{"compound": "Ba3SrAsSe2I", "space_group": "Pm", "method": "WC", "remark": "doubtful: it includes the strain energy of another functional's geometry", "energy relative to the composition-weighted average of Ba4AsSe2I and Sr4AsSe2I in their P2/m forms [meV atom⁻¹]": 10.67}
{"compound": "BaSr3AsSe2I", "space_group": "Pm", "method": "WC", "remark": "doubtful: it includes the strain energy of another functional's geometry", "energy relative to the composition-weighted average of Ba4AsSe2I and Sr4AsSe2I in their P2/m forms [meV atom⁻¹]": 8.586}